Compound  Space group  Method  Heat of formation [eV atom⁻¹]
KAsO3  P-1  DFT (r2SCAN)  -1.67
Al4B6O15  R3  hybrid DFT (HSE06)  -2.78
Ta$_5$Sb$_4$  I4/m  DFT (r2SCAN)  -0.21
GdCu$_2$O$_4$  C2/c  r²SCAN+U  -1.89
Li2BeSiS4  Pc  DFT (r2SCAN)  -1.22
Ca5(PO4)3  P63/m  DFT (r2SCAN)  -3.08
Zn$_3$Al$_2$S$_6$  R3  DFT (r2SCAN)  -1.10
CdBeS2  Pna21  DFT (PBEsol)  -0.84
Hf$_2$AsTe$_2$  R-3m  DFT (r2SCAN)  -1.06
SnS$_2$O$_6$F$_2$  P2$_1$/c  PBE0  -1.52
CuSbAs$_2$  Pmn2$_1$  DFT (r2SCAN)  0.00
Sr$_4$CdTl$_3$  I4/mmm  DFT (PBEsol)  -0.44